Computed values

## La$_{6}$IrO$_{12}$ [R-3], +1.6% uniaxial strain along [0001]
HSE results
remark: without LO-TO splitting
highest phonon wavenumber at q = 0 (without LO–TO splitting): 694 cm^-1

## BAl2PAs2 [Immm]
r²SCAN results
remark: without LO-TO splitting
highest phonon wavenumber at q = 0 (without LO–TO splitting): 363 cm^-1

## In$_{3}$GaBNP$_{4}$ [Cm]
DFT-LDA results
remark: doubtful: it includes the strain energy of another functional's geometry
ΔH$_{mix}$ relative to Ga$_{4}$BNP$_{4}$ (Cm) and In$_{4}$BNP$_{4}$ (Cm): 6.879 meV/atom

## YHf$_{2}$ [R-3m]
MACE-MPA-0 (machine-learned potential) results
volume: 25.0 A^3/atom

## lutetium orthoaluminate (LuAlO$_{3}$) [Imma]
GGA-PBEsol results
volume: 9.9 A^3/atom

## NiCu$_{2}$Zn [P4/mmm]
GGA-PBEsol results
D(E) averaged from about 0.2 eV below to about 0.2 eV above E$_{F}$: 0.282 states/eV per atom
isotropic shear modulus μ (Hill approximation): 72.86 GPa
E$_{Hill}$: 191.0 GPa
second-order elastic constant C$_{11}$: 220.6 GPa
second-order elastic constant C$_{12}$: 146.2 GPa
second-order elastic constant C$_{13}$: 138.6 GPa

## Y2AuO2 [I4/mmm]
MACE-MPA-0 (machine-learned potential) results
volume: 18.6 A^3/atom

## ordered CdS$_{0.6}$Se$_{0.4}$ [I-4m2], -1% uniaxial strain along [001]
HSE results
volume: 26.8 A^3/atom

## CsRbMg$_{2}$Sb$_{2}$ [P4mm]
vdW-DF3-opt1 results
lowest ω$_{opt}$(Γ) (< 0 if imaginary): 56.97 cm^-1

## copper(I) antimonide (Cu$_{3}$Sb) [P6$_{3}$/mmc]
r²SCAN results
ρ: 8.898 g cm⁻³
nearest-neighbor distance averaged over all atoms: 2.608 Å
length of lattice vector a: 5.641 Å
length of lattice vector c: 4.231 Å
average distance from the Sb site to its 12 nearest neighbors: 2.795 Å

## VNbP$_{2}$ [Pmc2$_{1}$]
r²SCAN results
volume: 14.9 A^3/atom

## Nb$_{4}$Se$_{5}$STe$_{2}$ [P1]
rVV10 results
volume: 24.0 A^3/atom